Calculated properties

formula  space group  method  result
Ti₄AsTe₅  C2/m, No. 12  r2SCAN  imaginary dielectric function ε2 (interband only) at 3 eV 13; imaginary dielectric function ε2 (interband only) at 5 eV 7.2
CaPdSb  P-6m2  r2SCAN  imaginary dielectric function ε2 (interband only) at 3 eV 10; imaginary dielectric function ε2 (interband only) at 5 eV 5.9
UPd₂Al₃ intermetallic  P6/mmm, No. 191  r2SCAN  imaginary dielectric function ε2 (interband only) at 0.5 eV 42; imaginary dielectric function ε2 (interband only) at 0.75 eV 38; imaginary dielectric function ε2 (interband only) at 1 eV 46; imaginary dielectric function ε2 (interband only) at 1.25 eV 39; imaginary dielectric function ε2 (interband only) at 1.5 eV 25; imaginary dielectric function ε2 (interband only) at 2 eV 16
Pd₅PtAu₆ intermetallic  Immm, No. 71  r2SCAN  imaginary dielectric function ε2 (interband only) at 3 eV 12; imaginary dielectric function ε2 (interband only) at 5 eV 5.0
Sr₂LaZn intermetallic  P4mm, No. 99  r2SCAN  imaginary dielectric function ε2 (interband only) at 0.5 eV 53; imaginary dielectric function ε2 (interband only) at 0.75 eV 37; imaginary dielectric function ε2 (interband only) at 1 eV 41; imaginary dielectric function ε2 (interband only) at 1.25 eV 22; imaginary dielectric function ε2 (interband only) at 1.5 eV 24; imaginary dielectric function ε2 (interband only) at 2 eV 12
Y₂Cu₃ZnAl₄ intermetallic  P4̄m2, No. 115  r2SCAN  imaginary dielectric function ε2 (interband only) at 3 eV 12; imaginary dielectric function ε2 (interband only) at 5 eV 8.3
La3Pd7Au2  R-3m  r2SCAN  imaginary dielectric function ε2 (interband only) at 0.5 eV 86; imaginary dielectric function ε2 (interband only) at 0.75 eV 48; imaginary dielectric function ε2 (interband only) at 1 eV 30; imaginary dielectric function ε2 (interband only) at 1.25 eV 30; imaginary dielectric function ε2 (interband only) at 1.5 eV 29; imaginary dielectric function ε2 (interband only) at 2 eV 20
Sc₂MgPt₄Zn intermetallic  R3̄m, No. 166  r2SCAN  imaginary dielectric function ε2 (interband only) at 3 eV 6.5; imaginary dielectric function ε2 (interband only) at 5 eV 9.1
TiNb₂Pd intermetallic  P4mm, No. 99  r2SCAN  imaginary dielectric function ε2 (interband only) at 3 eV 15; imaginary dielectric function ε2 (interband only) at 5 eV 12
CaCo2CP  Cmcm  r2SCAN  imaginary dielectric function ε2 (interband only) at 0.5 eV 13; imaginary dielectric function ε2 (interband only) at 0.75 eV 16; imaginary dielectric function ε2 (interband only) at 1 eV 21; imaginary dielectric function ε2 (interband only) at 1.25 eV 26; imaginary dielectric function ε2 (interband only) at 1.5 eV 23; imaginary dielectric function ε2 (interband only) at 2 eV 20
YScPd6  P4/mmm  r2SCAN  imaginary dielectric function ε2 (interband only) at 0.5 eV 5.5; imaginary dielectric function ε2 (interband only) at 0.75 eV 3.3; imaginary dielectric function ε2 (interband only) at 1 eV 16; imaginary dielectric function ε2 (interband only) at 1.25 eV 5.9; imaginary dielectric function ε2 (interband only) at 1.5 eV 7.8; imaginary dielectric function ε2 (interband only) at 2 eV 18
antiperovskite Ni₃CuN  -  r2SCAN  imaginary dielectric function ε2 (interband only) at 0.5 eV 74; imaginary dielectric function ε2 (interband only) at 0.75 eV 51; imaginary dielectric function ε2 (interband only) at 1 eV 22; imaginary dielectric function ε2 (interband only) at 1.25 eV 23; imaginary dielectric function ε2 (interband only) at 1.5 eV 14; imaginary dielectric function ε2 (interband only) at 2 eV 7.9
Ag₂Ru₂O₇ (silver ruthenium oxide)  Fd3̄m, No. 227  r2SCAN  imaginary dielectric function ε2 (interband only) at 0.5 eV 28; imaginary dielectric function ε2 (interband only) at 0.75 eV 25; imaginary dielectric function ε2 (interband only) at 1 eV 25; imaginary dielectric function ε2 (interband only) at 1.25 eV 28; imaginary dielectric function ε2 (interband only) at 1.5 eV 18; imaginary dielectric function ε2 (interband only) at 2 eV 13
Y₂MoC₂ (yttrium molybdenum carbide)  P4₂/mnm, No. 136  r2SCAN  imaginary dielectric function ε2 (interband only) at 3 eV 10; imaginary dielectric function ε2 (interband only) at 5 eV 8.6
LaRuGe₂Si  I4mm, No. 107  r2SCAN  imaginary dielectric function ε2 (interband only) at 3 eV 15; imaginary dielectric function ε2 (interband only) at 5 eV 9.9
Sc3Ag2Zn3  P-62m  r2SCAN  imaginary dielectric function ε2 (interband only) at 3 eV 8.3; imaginary dielectric function ε2 (interband only) at 5 eV 7.5